formula	space group	case	theory	result
cubic KNaBiNbO₆	F4̄3m	-	DFT (PBEsol)	formation energy -1.85 eV per atom
monoclinic MgZn₄O₅	Cm	N_O (site 1 of 5), substitution level 1/15	DFT (PBEsol)	net spin moment of the cell 1 μB; largest spin moment on one atom 0.149 μB